Computed values

r2SCAN+rVV10 predicts that CH8GaN (C2/c) has a 4p orbital population per Ga atom (occupied states) of 1.8, an occupied Ga 4p band center relative to the valence band maximum of -0.85 eV, a 2p orbital population per C atom (occupied states) of 3.2 and an occupied C 2p band center relative to the valence band maximum of -4.44 eV.
r2SCAN+U+rVV10 predicts that Rb2VCl5F (I4mm) has a 2p orbital population per F atom (occupied states) of 5.5 and an occupied F 2p band center relative to the valence band maximum of -4.45 eV.
r2SCAN+rVV10 predicts that C12H15NO (P21) has a 2p orbital population per N atom (occupied states) of 3.5 and an occupied N 2p band center relative to the valence band maximum of -2.64 eV.
r2SCAN predicts that Ca3AuZn8 (R3m) has a 5d orbital population per Au atom (occupied states) of 9.8, an occupied Au 5d band centre relative to EF of -4.51 eV, a 3d orbital population per Zn atom (occupied states) of 10 and an occupied Zn 3d band centre relative to EF of -7.56 eV.
r2SCAN gives Sc5HfIr6 (Immm) a 3d orbital population per Sc atom (occupied states) of 1.8, an occupied Sc 3d band centre relative to EF of -3.26 eV, a 5d orbital population per Hf atom (occupied states) of 3.0, an occupied Hf 5d band centre relative to EF of -3.79 eV, a 5d orbital population per Ir atom (occupied states) of 8.1 and an occupied Ir 5d band centre relative to EF of -3.37 eV.
r2SCAN gives Tm2SiO5 (P21/c) a 5d orbital population per Tm atom (occupied states) of 1.2, an occupied Tm 5d band center relative to the valence band maximum of -2.78 eV, a 3p orbital population per Si atom (occupied states) of 0.9, an occupied Si 3p band center relative to the valence band maximum of -3.97 eV, a 2p orbital population per O atom (occupied states) of 5.0 and an occupied O 2p band center relative to the valence band maximum of -2.26 eV.
r2SCAN+rVV10 gives ordered Ba0.75Sr0.25I2 (I4/mmm) a 5p orbital population per Ba atom (occupied states) of 6.0, an occupied Ba 5p band center relative to the valence band maximum of -12.43 eV, a 5p orbital population per I atom (occupied states) of 5.7 and an occupied I 5p band center relative to the valence band maximum of -1.38 eV.
r2SCAN gives ordered Cs0.5Li0.5AcO2 (Cmcm) a 2p orbital population per O atom (occupied states) of 4.9 and an occupied O 2p band center relative to the valence band maximum of -1.17 eV.
r2SCAN gives IrPd3Ge4 (Pm) a 5d orbital population per Ir atom (occupied states) of 8.1, an occupied Ir 5d band centre relative to EF of -3.27 eV, a 4d orbital population per Pd atom (occupied states) of 9.2, an occupied Pd 4d band centre relative to EF of -3.92 eV, a 4s orbital population per Ge atom (occupied states) of 1.5 and an occupied Ge 4s band centre relative to EF of -9.09 eV.
r2SCAN+U+rVV10 gives MgNi(OH)2Cl2 (P3m1) a 3d orbital population per Ni atom (occupied states) of 8.2, an occupied Ni 3d band center relative to the valence band maximum of -2.81 eV, a 2p orbital population per O atom (occupied states) of 5.2, an occupied O 2p band center relative to the valence band maximum of -3.51 eV, a 1s orbital population per H atom (occupied states) of 0.3 and an occupied H 1s band center relative to the valence band maximum of -6.06 eV.
r2SCAN gives CdGaAlS4 (I-4) a 4d orbital population per Cd atom (occupied states) of 10, an occupied Cd 4d band center relative to the valence band maximum of -7.29 eV, a 4s orbital population per Ga atom (occupied states) of 0.9, an occupied Ga 4s band center relative to the valence band maximum of -7.15 eV, a 4p orbital population per Ga atom (occupied states) of 1.7 and a 3p orbital population per Al atom (occupied states) of 1.6.
r2SCAN gives ScCrRh14 (P4/mmm) a 3d orbital population per Sc atom (occupied states) of 1.8, an occupied Sc 3d band centre relative to EF of -2.69 eV, a 3d orbital population per Cr atom (occupied states) of 4.8, an occupied Cr 3d band centre relative to EF of -2.16 eV, a 4d orbital population per Rh atom (occupied states) of 8.2 and an occupied Rh 4d band centre relative to EF of -2.98 eV.
r2SCAN predicts that Y2Co2B2CN (P4mm) has a 2p orbital population per C atom (occupied states) of 3.3, an occupied C 2p band centre relative to EF of -2.63 eV, a 2p orbital population per N atom (occupied states) of 4.1 and an occupied N 2p band centre relative to EF of -4.23 eV.
r2SCAN predicts that TbCr6Ge6 (Amm2) has a 5d orbital population per Tb atom (occupied states) of 2.4, an occupied Tb 5d band centre relative to EF of -3.25 eV, a 3d orbital population per Cr atom (occupied states) of 5.1, an occupied Cr 3d band centre relative to EF of -2.41 eV, a 4s orbital population per Ge atom (occupied states) of 1.4 and an occupied Ge 4s band centre relative to EF of -9.09 eV.
r2SCAN+rVV10 predicts that Y5Bi4Te (Immm) has a 4d orbital population per Y atom (occupied states) of 2.0, a 6s orbital population per Bi atom (occupied states) of 1.6, an occupied Bi 6s band centre relative to EF of -11.30 eV, a 6p orbital population per Bi atom (occupied states) of 3.9, an occupied Bi 6p band centre relative to EF of -2.76 eV and a 5s orbital population per Te atom (occupied states) of 1.7.
r2SCAN gives HfZn2Sn (P4/mmm) a 5p orbital population per Sn atom (occupied states) of 3.3 and an occupied Sn 5p band centre relative to EF of -4.14 eV.
r2SCAN gives Eu2GeO5 (C2/c) a 4p orbital population per Ge atom (occupied states) of 1.0, an occupied Ge 4p band center relative to the valence band maximum of -4.18 eV, a 2p orbital population per O atom (occupied states) of 4.9 and an occupied O 2p band center relative to the valence band maximum of -2.35 eV.
r2SCAN gives Ti2V2In (I4/mmm) a 5p orbital population per In atom (occupied states) of 2.6 and an occupied In 5p band centre relative to EF of -2.84 eV.
r2SCAN predicts that Na2NiVS4 (P-1) has a 3d orbital population per Ni atom (occupied states) of 8.6, an occupied Ni 3d band center relative to the valence band maximum of -2.27 eV, a 3d orbital population per V atom (occupied states) of 3.8, an occupied V 3d band center relative to the valence band maximum of -3.15 eV, a 3p orbital population per S atom (occupied states) of 4.7 and an occupied S 3p band center relative to the valence band maximum of -3.33 eV.
r2SCAN gives CrZn12 (I4/mmm) a 3d orbital population per Cr atom (occupied states) of 5.2, an occupied Cr 3d band centre relative to EF of -1.86 eV, a 3d orbital population per Zn atom (occupied states) of 10 and an occupied Zn 3d band centre relative to EF of -8.13 eV.
r2SCAN+rVV10 predicts that WTe4Cl (P-1) has a 3p orbital population per Cl atom (occupied states) of 5.5 and an occupied Cl 3p band center relative to the valence band maximum of -2.84 eV.
r2SCAN predicts that La4NiRh (P21/m) has a 4d orbital population per Rh atom (occupied states) of 8.3 and an occupied Rh 4d band centre relative to EF of -2.65 eV.
r2SCAN+rVV10 predicts that Hg(PF6)I (P1) has a 5d orbital population per Hg atom (occupied states) of 9.9, an occupied Hg 5d band center relative to the valence band maximum of -5.51 eV, a 3p orbital population per P atom (occupied states) of 0.8, an occupied P 3p band center relative to the valence band maximum of -7.38 eV, a 5p orbital population per I atom (occupied states) of 5.2 and an occupied I 5p band center relative to the valence band maximum of -1.00 eV.
r2SCAN gives Cs2RbKV2O7 (C2/m) a 3d orbital population per V atom (occupied states) of 3.0, an occupied V 3d band center relative to the valence band maximum of -2.48 eV, a 2p orbital population per O atom (occupied states) of 4.9 and an occupied O 2p band center relative to the valence band maximum of -1.47 eV.
r2SCAN+rVV10 gives ThSe2 (Pnma) a 6d orbital population per Th atom (occupied states) of 2.3, a 5f orbital population per Th atom (occupied states) of 0.6, an occupied Th 5f band center relative to the valence band maximum of -1.86 eV, a 4p orbital population per Se atom (occupied states) of 4.5 and an occupied Se 4p band center relative to the valence band maximum of -2.59 eV.
r2SCAN+rVV10 predicts that C9H8MnO8 (P-1) has a 3d orbital population per Mn atom (occupied states) of 5.2, an occupied Mn 3d band center relative to the valence band maximum of -1.59 eV, a 1s orbital population per H atom (occupied states) of 0.5, an occupied H 1s band center relative to the valence band maximum of -7.75 eV, a 2p orbital population per C atom (occupied states) of 2.4 and an occupied C 2p band center relative to the valence band maximum of -6.03 eV.
r2SCAN+rVV10 predicts that Ca2SnSe3 (Immm) has a 5s orbital population per Sn atom (occupied states) of 1.9, an occupied Sn 5s band center relative to the valence band maximum of -5.68 eV, a 5p orbital population per Sn atom (occupied states) of 1.7, a 4p orbital population per Se atom (occupied states) of 5.1 and an occupied Se 4p band center relative to the valence band maximum of -2.73 eV.
r2SCAN gives ordered LaRh2Sb1.5As0.5 (P-4m2) a 5s orbital population per Sb atom (occupied states) of 1.5, an occupied Sb 5s band centre relative to EF of -10.23 eV, a 5p orbital population per Sb atom (occupied states) of 3.3, an occupied Sb 5p band centre relative to EF of -3.79 eV, a 4s orbital population per As atom (occupied states) of 1.6 and an occupied As 4s band centre relative to EF of -11.69 eV.
r2SCAN+rVV10 gives C11H13N5O4 (P21) a 2p orbital population per N atom (occupied states) of 3.6 and an occupied N 2p band center relative to the valence band maximum of -4.50 eV.
r2SCAN predicts that cesium fluorochromate (Cc) has a 2p orbital population per F atom (occupied states) of 5.5 and an occupied F 2p band center relative to the valence band maximum of -3.60 eV.
r2SCAN predicts that Cs2U2W2O13 (P-1) has a 5p orbital population per Cs atom (occupied states) of 6.0, an occupied Cs 5p band center relative to the valence band maximum of -5.99 eV, a 6d orbital population per U atom (occupied states) of 1.7, an occupied U 6d band center relative to the valence band maximum of -3.15 eV, a 5f orbital population per U atom (occupied states) of 2.6 and an occupied U 5f band center relative to the valence band maximum of -1.58 eV.
r2SCAN+rVV10 predicts that C7H9N3O2 (P-1) has a 2p orbital population per C atom (occupied states) of 2.7, an occupied C 2p band center relative to the valence band maximum of -5.14 eV, a 1s orbital population per H atom (occupied states) of 0.6, an occupied H 1s band center relative to the valence band maximum of -6.33 eV, a 2p orbital population per O atom (occupied states) of 4.9 and an occupied O 2p band center relative to the valence band maximum of -3.47 eV.